At the DFT-PBEsol level, Cu$_{2}$Ce$_{2}$Mg(100) surface (P4/mbm) (7.7 Å film) shows a surface formation energy of 1.37 J/m^2.